Interstitial Ta (Ta_i) in β-N4Si3 (charge 0, spin 1/2, about S6 symmetry, nucleus: Si with 4 N at 1.72 to 1.74 Å, 4.55 Å from the atom with the most spin, mean of 6 alike) was studied in DFT-HSE06 (remark: the isotropic part lacks core polarization), where its principal ²⁹Si hyperfine value (smallest in size) equals 0.33 MHz, its principal ²⁹Si hyperfine value (middle in size) equals 0.78 MHz and its principal ²⁹Si hyperfine value (largest in size) equals 0.97 MHz.
As on Si's site next to C on O's site in alpha-quartz SiO2 (P3221) (charge 0, spin 1/2, about C1 symmetry, nucleus: Si with 4 O at 1.60 to 1.64 Å, 2.81 Å from the atom with the most spin) was studied in DFT-HSE06 (remark: the isotropic part lacks core polarization), where its principal ²⁹Si hyperfine value (smallest in size) equals -42.6 MHz, its principal ²⁹Si hyperfine value (middle in size) equals -42.9 MHz and its principal ²⁹Si hyperfine value (largest in size) equals -53.4 MHz.